compound, system, theory, remark, result
rutile titania, "Al(Ti), charge +1, spin 1, about Cs symmetry, nucleus: Al with 6 O at 1.87 to 1.95 Å, part of the defect, 1.95 Å from the atom with the most spin", PBEsol on HSE06 geometries, "the sign means little, as η is near 1", quadrupole coupling eQVzz/h of ²⁷Al -1.96 MHz
"Co(CO)3 + SiH4 → CoH(SiH3)(CO)3 (gas phase, oxidative addition)", -, PBE0-D3(BJ)//ωB97X-D3(BJ), the same calculation in ωB97M-V missed its lab check on transition metals' reaction enthalpies; the bond is only partly broken in the product, reaction enthalpy at 298 K -54.1 kJ/mol
non-crystalline In-Zn oxide of metal composition In:Zn = 2:1, "O atom (bonded to 3 In and 1 Zn; 3.90 Å from the defect) at an O vacancy holding two H (charge 0; as two H on metals; the missing O was bonded to 4 In; nearest metals In at 2.1 Å, In at 2.2 Å, In at 2.7 Å, In at 3.0 Å and In at 3.5 Å)", DFT (r2SCAN), not checked against measurements; a learned potential made the glass; the structure isn't a minimum in HSE06; with the core hole its sign may differ, initial-state O 1s binding-energy shift (relative to its element's mean in the defect-free film) -0.29 eV; initial-state O 1s binding-energy shift (relative to the same atom without the defect) -0.32 eV
"the aqueous conversion of [SiF2(OH)2] (tetrahedral, singlet) to [SiF2(OH)2(H2O)] (trigonal bipyramidal, singlet)", balanced by liquid water, PBE0-D3(BJ)/SMD//B3LYP-D4 with no outer waters, not checked against measurements, standard Gibbs energy change at 25 °C 28.4 kJ/mol